1. PtAs₂(100) (Pa3̄) on a PbS(100) (Fm3̄m) substrate: r²SCAN+rVV10 work of separation 1.02 J/m², shortest distance across 2.28 Å, interface dipole 1.21 eV
2. Pnnm FeSe2(101) on P63/mmc MoTe2(0001), fit 2: r²SCAN+rVV10 work of separation 0.367 J/m², shortest distance across 3.53 Å, interface dipole 0.127 eV
3. TiN(100) (Fm3̄m) on a KHoS₂(101̄4) (R3̄m) substrate: r²SCAN+rVV10 (remark: this method failed a lab check: work of separation) work of separation 0.715 J/m²
4. La₂Si₂O₇(011) (P2₁/c) on a NdGaO₃(100) (Pnma) substrate: r²SCAN+rVV10 work of separation 1.31 J/m², shortest distance across 2.38 Å, interface dipole -2.97 eV
5. In(001) (I4/mmm) on a TiTc(100) (Pm3̄m) substrate, lattice match 2: r²SCAN+rVV10 work of separation 3.55 J/m², shortest distance across 2.81 Å, contact potential -0.218 eV
6. TaO₂(100) (P4₂/mnm) on a BN(110) (F4̄3m) substrate: r²SCAN+rVV10 with HSE06 band edges (remark: this method failed a lab check: a barrier's change between two metals on one substrate) electron barrier 3.39 eV, hole barrier 2.40 eV
7. AsSe₃ (No. 15), nonmagnetic calculation: r²SCAN+D4 energy of formation -0.1 eV/atom
8. Mo₂GaC(0001) (P6₃/mmc) on a MgF₂(101) (P4₂/mnm) substrate, lattice match 4: r²SCAN+rVV10 shortest distance across 2.20 Å, interface dipole 0.638 eV
9. Ti₃Tc/a-HfSiO₄ interface: r²SCAN with HSE06 band edges (remark: a learned potential made the glass; doubtful) hole barrier 4.79 eV
10. YP(100) (Fm3̄m) on a Rb₂HgO₂(001) (I4/mmm) substrate: r²SCAN+rVV10 with HSE06 band edges (remark: this method failed a lab check: a barrier's change between two metals on one substrate) electron barrier 0.188 eV, hole barrier 3.20 eV
11. Zr(101̄0) (P6₃/mmc) on a SrZn₂As₂(101̄1) (P3̄m1) substrate: r²SCAN+rVV10 shortest distance across 2.79 Å, interface dipole 0.890 eV
12. AlP(110) (F4̄3m) on a BaTiO₃(110) (P4mm) substrate: r²SCAN+rVV10 work of separation 1.74 J/m², shortest distance across 1.82 Å, interface dipole 2.43 eV
13. AgIn₅Se₈(001) (P4̄2m) on a Si(100) (Fd3̄m) substrate: r²SCAN+rVV10 shortest distance across 2.25 Å, interface dipole 0.542 eV
14. CaMg₂Bi₂(0001) (P3̄m1)/InP(110) (F4̄3m) interface: r²SCAN+rVV10 with HSE06 band edges valence offset (film less substrate) 1.28 eV, conduction offset (film less substrate) 0.473 eV
15. Ru₅Si₃(010) (Pbam) on a MgSiAs₂(110) (I4̄2d) substrate: r²SCAN+rVV10 shortest distance across 2.33 Å, interface dipole 0.0905 eV
16. Hf(101̄0) (P6₃/mmc) on a NiSb₂(010) (Pnnm) substrate: r²SCAN+rVV10 work of separation 3.48 J/m², shortest distance across 2.68 Å, contact potential -0.695 eV
17. P63mc CdSe(10-10) on P63/mmc MoS2(0001): r²SCAN+rVV10 with HSE06 band edges valence offset (film less substrate) -0.384 eV, conduction offset (film less substrate) -0.373 eV
18. Ag(111) (Fm3̄m) on a MgMoN₂(0001) (P6₃/mmc) substrate: r²SCAN+rVV10 with HSE06 band edges (remark: this method failed a lab check: a barrier's change between two metals on one substrate) electron barrier 1.53 eV, hole barrier -0.254 eV
19. LaYO₃(110) (Pnma)/ZnGa₂O₄(111) (Fd3̄m) interface, lattice match 3: r²SCAN+rVV10 with HSE06 band edges valence offset (film less substrate) -0.256 eV, conduction offset (film less substrate) 1.68 eV
20. Ag(110) (Fm3̄m) on a ThCl₄(101) (I4₁/amd) substrate: r²SCAN+rVV10 with HSE06 band edges (remark: this method failed a lab check: a barrier's change between two metals on one substrate) electron barrier 0.789 eV, hole barrier 4.29 eV
21. interface of AlAsP (P content 6.25%) with AlGaAs (Al content 18.75%), strained to GaAs₀.₇₅P₀.₂₅ (001): HSE06+SOC electron barrier from the first layer into the second 0.210 eV, hole barrier from the first layer into the second -0.519 eV, calculated first layer's gap 1.90 eV, calculated second layer's gap 1.59 eV
22. MnTiO₃(011̄2) (R3̄)/MgAs₄(100) (P4₁2₁2) interface: r²SCAN+rVV10 with HSE06 band edges valence offset (film less substrate) -1.75 eV, conduction offset (film less substrate) 0.201 eV
23. AlInN₂(010) (Pmc2₁) [wurtzite (10-10)]/GaN(101̄0) (P6₃mc) interface: r²SCAN+rVV10 with HSE06 band edges valence offset (film less substrate) 0.0146 eV, conduction offset (film less substrate) -0.670 eV
24. Ba₂MgWO₆(100) (Fm3̄m)/CaS(100) (Fm3̄m) interface: r²SCAN+rVV10 with HSE06 band edges valence offset (film less substrate) -2.06 eV, conduction offset (film less substrate) -1.17 eV
25. ThCl₄(100) (I4₁/amd)/CaP(101̄0) (P6̄2m) interface: r²SCAN+rVV10 with HSE06 band edges valence offset (film less substrate) -4.23 eV, conduction offset (film less substrate) -0.174 eV
26. Rh(111) (Fm3̄m) on a PtSi(100) (Pnma) substrate: r²SCAN+rVV10 work of separation 4.05 J/m², shortest distance across 2.22 Å, contact potential 0.0827 eV
27. interface of AlGaAs (Al content 43.75%) with AlAsP (P content 43.75%), strained to AlAs₀.₃₁₂₅P₀.₆₈₇₅ (001): HSE06+SOC electron barrier from the first layer into the second -0.388 eV, hole barrier from the first layer into the second 0.604 eV, calculated first layer's gap 1.74 eV, calculated second layer's gap 1.96 eV
28. P-3m1 SrMg2Sb2(10-11) on Pmn21 Te2SO7(010): r²SCAN+rVV10 with HSE06 band edges valence offset (film less substrate) 4.52 eV, conduction offset (film less substrate) 0.987 eV
29. GaN(112̄0) (P6₃mc)/ZnSe(110) (F4̄3m) interface: r²SCAN+rVV10 with HSE06 band edges valence offset (film less substrate) -0.812 eV, conduction offset (film less substrate) 0.0455 eV
30. IrAs₃(110) (Im3̄)/Mg₂Sn(110) (Fm3̄m) interface: r²SCAN+rVV10 with HSE06 band edges valence offset (film less substrate) 0.274 eV, conduction offset (film less substrate) 0.962 eV
31. Pm-3m Ba3SnO(110) on Cc Cu2SnS3(010): r²SCAN+rVV10 shortest distance across 3.01 Å, interface dipole -3.16 eV
32. P-3m1 PtSe2(0001) on R3m KNO3(11-20): r²SCAN+rVV10 shortest distance across 3.14 Å, interface dipole 0.123 eV